Computed values

formula  functional  resistance-area product [fΩ m²]
Σ3 coincidence site lattice (CSL) boundary on the (112) plane of Cu  r²SCAN (CP2K, on a learned potential's structure)  0.1028
Cu Σ3(111) GB + O_i (interstitial site 3) + V_Cu (loose site) in a 3× cell  r²SCAN (CP2K, on a learned potential's structure)  3.057
W Σ5(310) GB with Si substituting for W at the expanded site  LDA (SIESTA, unrelaxed, basis: double-ζ polarised, transmission mesh ang: 120)  1.480
a Σ17(410) grain boundary in Cu with S for its roomy atom  LDA (CP2K, unrelaxed, basis: double-ζ polarised, mesh ang: 28, transmission mesh ang: 130)  0.5492
Σ = 7 (0001) twist boundary in ruthenium with S occupying interstice 2  LDA (SIESTA, on a learned potential's structure, single-ζ)  0.6518
(10-11) Ru GB with Cl solute occupying the substitutional site with less free volume  LDA (CP2K, on a learned potential's structure, mesh ang: 36, transmission mesh ang: 180)  0.6866
Σ3(112) twin boundary in Mo with O occupying interstitial position 3  LDA (SIESTA, unrelaxed, basis: double-ζ polarised)  0.9075
(31-40) grain boundary in Ru with a vacancy at the tight site  LDA (CP2K, on a learned potential's structure)  0.7984